| crystal | space group | system | functional | ΔEf of the defect at midgap under optimal growth conditions for its formation [eV] |
|---|---|---|---|---|
| wurtzite zinc oxide | P6₃mc, hexagonal | substitutional nitrogen on the oxygen site (NO) | DFT-r2SCAN | 2.36 |